Computed values

Q: What does HISS give for Y3Cu2In3 (P-62m)?
A: The density of electronic states g(E) within roughly 0.2 eV on either side of the Fermi level is 0.459 states/eV per atom.